DFT results

cubic AlAuZr in F-43m was studied in r2SCAN meta-GGA, where its compression modulus equals 127 GPa. Within HSEsol, Pt substituting for Fe (next to 8 Fe) in Fe3Ge in Fm-3m (16.7% Pt) is found to have an average DOS within approximately ±0.4 eV of the Fermi level of 0.347 states/eV per atom, a spin polarisation near the Fermi level of -39.72 %, a total magnetic moment per cell of 14.83 μB and a highest spin moment of any atom of 3.168 μB. Within DFT (PBEsol), the (10-10) surface of AuCrTe2 in R-3m (5.7 Å film) is found to have an average DOS within approximately ±0.2 eV of the Fermi level of 0.391 states/eV per atom, a spin polarisation near the Fermi level of 47.86 % and a highest spin moment of any atom of 3.666 μB. Within DFT (PBEsol), orthorhombic NaSi5Ge in Cmc21 is found to have a formation enthalpy of 0.01 eV per atom.